DFT results

double perovskite Sr₂NdBiO₆; r2SCAN shifted to the HSE06 gap; refractive index at long wavelengths 1.99; electronic permittivity 3.96; refractive index at 589 nm 2.05; birefringence at long wavelengths 0.017; birefringence at 589 nm 0.018; Abbe number 24
Rb₂KNpO₅ in Immm; r2SCAN shifted to the HSE06 gap + SOC; refractive index at long wavelengths 1.83; electronic permittivity 3.34; refractive index at 589 nm 1.89; birefringence at long wavelengths 0.028; birefringence at 589 nm 0.022; Abbe number 16
Rb₂SBr₆ in Fm-3m; r2SCAN+rVV10 shifted to the HSE06 gap; refractive index at long wavelengths 2.44; electronic permittivity 5.96; refractive index at 589 nm 2.95; onset of direct absorption at 1 per μm 2.35 eV; calculated onset above band gap 0.34 eV; onset of direct absorption at 10 per μm 2.43 eV
Rb₄KCu₃F₁₂ in I4/mmm; r2SCAN shifted to the HSE06 gap; refractive index at long wavelengths 1.90; electronic permittivity 3.61; refractive index at 589 nm 3.27; birefringence at long wavelengths 0.365; birefringence at 589 nm 2.109; onset of direct absorption at 1 per μm 1.95 eV
Cs₃AuO (caesium auride oxide) in P6₃/mmc; r2SCAN+rVV10 shifted to the HSE06 gap; refractive index at long wavelengths 2.11; electronic permittivity 4.45; refractive index at 589 nm 2.31; birefringence at long wavelengths 0.085; birefringence at 589 nm 0.155; onset of direct absorption at 1 per μm 2.56 eV
stannite CuZn₂InS₄; r2SCAN shifted to the HSE06 gap; refractive index at long wavelengths 2.44; electronic permittivity 5.97; refractive index at 589 nm 2.72; birefringence at long wavelengths 0.026; birefringence at 589 nm 0.090; onset of direct absorption at 1 per μm 2.08 eV
TlHBr2 in I4/mcm; r2SCAN+rVV10 shifted to the HSE06 gap; refractive index at long wavelengths 2.11; electronic permittivity 4.45; refractive index at 589 nm 2.20; birefringence at long wavelengths 0.145; birefringence at 589 nm 0.156; Abbe number 18
ZnGa₂S₄ (zinc gallium sulfide) in I-42m; r2SCAN shifted to the HSE06 gap; refractive index at long wavelengths 2.34; electronic permittivity 5.46; refractive index at 589 nm 2.44; birefringence at long wavelengths 0.018; birefringence at 589 nm 0.020; Abbe number 18